Simulation summary

amorphous InGaZnO4 quenched at 270 K/ps, O atom (bonded to 1 In, 1 Ga and 1 Zn; 2.77 Å from the defect) at an O vacancy holding one H (charge -1; as H on metal; the missing O was bonded to 2 In, 1 Ga and 1 Zn; nearest metals Zn at 1.8 Å, In at 1.8 Å, Ga at 1.9 Å, In at 2.7 Å and Ga at 3.3 Å) by HSE06 on r²SCAN geometries (remark: such values missed their lab check; a learned potential made the glass; it may ionize in a larger cell; metals trap two of the electrons, and in HSE06 such forms are almost never as stable as charge +1; includes a lasting rearrangement of the glass) → C_Q (e²qQ/h) of ¹⁷O 5.65 MHz